Calculated properties

C2H18CdN2O12S2 [P-1], at 1 GPa; HSE06+D3(BJ); computed smallest direct gap 6.972 eV; hole effective mass mh* harmonically averaged over directions 3.539 m_0
SrMg2Pt [Cmcm]; BEEF-vdW; E_f -0.61 eV atom⁻¹